Simulation summary

Within r2SCAN-D4/SMD//B3LYP-D4 with no outer waters, the aqueous conversion of [Hf(C3H4O3)(OH)4]²⁻ (distorted octahedral, singlet, ligand bound by 1 alcohol O and 1 carboxyl O) to [Hf(C3H5O3)(OH)5]²⁻ (octahedral, singlet, ligand bound by 1 carboxyl O, protonated at alcohol O) (balanced by liquid water; ligand, in any protonation state: L-lactate) (remark: not checked against measurements) is found to have a standard Gibbs energy change at 25 °C of 28.4 kJ/mol.
the aqueous conversion of [Mn(C3H2O4)(H2O)4]⁺ (octahedral, quintet, ligand bound by 2 carboxyl O) to [Mn(C3H3O4)(OH)(H2O)4]⁺ (octahedral, quintet, ligand bound by 1 carboxyl O, protonated at carboxyl O) (balanced by liquid water; ligand, in any protonation state: malonate) was studied in LC-ωPBE-D3(BJ)/SMD//B3LYP-D4 with no outer waters (remark: not checked against measurements), where its standard Gibbs energy change at 25 °C equals 29.6 kJ/mol.
Within ωB97M-V/SMD//B3LYP-D4 with no outer waters, the aqueous conversion of [Ni(HO2)(H2O)5]²⁺ (octahedral, quartet, ligand bound by 1 O, protonated at O) to [Ni(HO2)(H2O)5]²⁺ (octahedral, doublet, ligand bound by 1 O, protonated at O) (ligand, in any protonation state: peroxide) (remark: not checked against measurements; a ligand is largely a radical, so the oxidation state is only formal) is found to have a standard Gibbs energy change at 25 °C of 8.1 kJ/mol.
the aqueous conversion of [Co(NH2OH)3(H2O)3]²⁺ (octahedral, quartet, ligand bound by 1 O on N and 2 amine N, protonated at O on N ×2 and amine N) to [Co(NH2OH)3(H2O)3]²⁺ (octahedral, quartet, ligand bound by 2 O on N and 1 amine N, protonated at O on N and amine N ×2) (ligand, in any protonation state: hydroxylamine) was studied in ωB97M-V/SMD//B3LYP-D4 with no outer waters (remark: not checked against measurements), where its standard Gibbs energy change at 25 °C equals 7.7 kJ/mol.